DFT results

formula, case, functional, remark, initial-state O 1s binding-energy shift (relative to its element's mean in the defect-free film) [eV], initial-state O 1s binding-energy shift (relative to the same atom without the defect) [eV]
low-density non-crystalline InGaZnO₄ (mass density 5.24 g/cm³), "O atom (bonded to 2 In and 1 Ga; 3.84 Å from the defect) at an O vacancy holding one H (charge -1; as H on metal; the missing O was bonded to 1 In, 1 Ga and 1 Zn; nearest metals Zn at 1.6 Å, Ga at 2.1 Å, In at 2.7 Å, In at 3.6 Å and In at 3.7 Å)", DFT (r2SCAN), "not checked against measurements; a learned potential made the glass; metals trap two of the electrons, and in HSE06 such forms are almost never as stable as charge +1; includes a lasting rearrangement of the glass; without the cell's charged background, about 0.2 eV higher per unit of positive charge; with the core hole its sign may differ", -0.30, 0.14